DFT results

1. pyrite-type stannic oxide, pressure: 8 GPa: DFT (PBE) electron effective mass m* 0.15 m0 [experiment: SnO2 (P42/mnm) at ambient pressure: electron mass 0.3 m_e (density-of-states)]
2. Li2O6SnW in P4/m, tetragonal, pressure: 2.5 GPa: DFT (PBEsol) electron effective mass m* 0.41 m0
3. zirconium(IV) chloride in P2/c, monoclinic, pressure: 6 GPa: r2SCAN+D3(BJ) electron effective mass m* 1.26 m0
4. ordered Cd0.25Zn0.75S in P3m1, trigonal: DFT (PBEsol) electron effective mass m* 0.16 m0
5. O6Pb2SnTi in I4mm, tetragonal: rSCAN electron effective mass m* 0.34 m0
6. Na2O4SnZn in P-1, triclinic: DFT (LDA) electron effective mass m* 0.30 m0
7. Zr2HfO6 in P-3m1, at 10 GPa: DFT (r2SCAN) electron effective mass m* 0.91 m0
8. ordered Ga1.5Al1.5PN2 in Cm, monoclinic: DFT (PBEsol) electron effective mass m* 0.21 m0
9. CuS2Y in I-42d, tetragonal, constrained to the CuInS2 lattice: DFT (PBE) electron effective mass m* 1.21 m0
10. PdSe2, sheet: DFT (PBEsol) electron effective mass m* 0.65 m0
11. InAlPAs in Pmm2, +1.5% shear strain between [100] and [001]: PBEsol+D3(BJ) electron effective mass m* 0.30 m0
12. ordered YSc0.5In0.5N2 in R3m, rhombohedral: vdW-DF-C09 electron effective mass m* 0.36 m0
13. cubic CsSnBr3 in Pm-3m: DFT (r2SCAN) electron effective mass m* 0.12 m0
14. ordered Hf0.5Ti0.5O2 in Pmn2_1, orthorhombic: vdW-DF-C09 (remark: doubtful) electron effective mass m* 1.60 m0
15. SnSi4C5 in P3m1, +3% uniaxial strain along [1-100]: GFN1-xTB (tight binding) electron effective mass m* 0.74 m0
16. alpha-titanium nitride bromide in Pmmn, orthorhombic, ε_biax = +1.5% in the (001) plane: DFT (LDA) (remark: doubtful: the result may have an error that comes from the set-up or the analysis) electron effective mass m* 0.21 m0